4H-carborundum (P6_3mc), (B_C + B_C) complex, 4H polytype, charge -1, spin 1/2, on the quasi-cubic site of C and the quasi-cubic site of C, about Cs symmetry, nucleus: C with 4 Si at 1.88 to 1.91 Å, 3.1 Å from the atom with the most spin, mean of 2 alike by PBEsol on HSE06 geometries -> isotropic HFCC for ¹³C 13.8 MHz, anisotropic ¹³C HFC A_aniso (A∥ = A_iso + 2A_aniso) 4.68 MHz, atomic spin population (Voronoi partitioning) 0.046 electrons